Simulation summary

Within r²SCAN, Fe4HfMg (space group F-43m, cubic) (remark: without LO-TO splitting) is found to have a highest Γ-point phonon frequency of 309 1/cm.